First-principles data

PET-OMat-S+D3(BJ) (machine-learned potential) run on Sb4O2S2TeSe (space group Cm), uniaxial strain ε = -2% along [010] (remark: without LO-TO splitting) finished: highest Γ-point phonon frequency = 592 cm^-1
PET-MAD-S 1.6 (machine-learned potential) run on α′-Ag3In (space group Pm-3m), strained +1.12% in shear between [001] and [110] (remark: without LO-TO splitting) finished: highest Γ-point phonon frequency = 145 cm^-1
DFT (r2SCAN) run on CdHfO3 (space group R-3), +0.8% biaxial strain in the (10-10) plane (remark: without LO-TO splitting) finished: highest Γ-point phonon frequency = 650 cm^-1
PET-OMat-S (machine-learned potential) run on InAl4P2N3 (space group R3m) (remark: without LO-TO splitting) finished: highest Γ-point phonon frequency = 726 cm^-1
DFT-PBEsol run on TiIrGe (space group P-6m2), +1.5% uniaxial strain along [0001] (remark: without LO-TO splitting) finished: highest Γ-point phonon frequency = 266 cm^-1
DFT (r2SCAN) run on PtNiAl2 (space group Fm-3m) (remark: without LO-TO splitting) finished: highest Γ-point phonon frequency = 323 cm^-1
DFT-PBEsol run on Co3Ag2Ru3 (space group P3m1), lattice fixed to that of Co3Ag2Cu3 (remark: doubtful; without LO-TO splitting) finished: highest Γ-point phonon frequency = 320 cm^-1
DFT (r2SCAN) run on Ba2CaNbO6 (space group C2/m), uniaxial strain ε = -1.5% along [100] (remark: without LO-TO splitting) finished: highest Γ-point phonon frequency = 756 cm^-1